zinc-blende GeSi [F-43m], ordered model by PBEsol (partly with r2SCAN force constants) + 3- and 4-phonon and isotope scattering (remark: not checked against measurements; the real, disordered material conducts heat much less well) => mean phonon scattering rate at 300 K (0.5 THz) 0.72 ns⁻¹, mean phonon scattering rate at 300 K (1 THz) 2.0 ns⁻¹, mean phonon scattering rate at 300 K (1.5 THz) 2.8 ns⁻¹, mean phonon scattering rate at 300 K (2 THz) 7.5 ns⁻¹, mean phonon scattering rate at 300 K (3 THz) 34 ns⁻¹, mean phonon scattering rate at 300 K (4 THz) 35 ns⁻¹
wurtzite zinc(II) oxide [#186] by HSE06 (partly with r2SCAN force constants) + 3- and 4-phonon and isotope scattering (remark: not checked against measurements; the longest shear waves are probably too slow) => mean phonon scattering rate at 300 K (0.5 THz) 4.0 ns⁻¹, mean phonon scattering rate at 300 K (1 THz) 7.7 ns⁻¹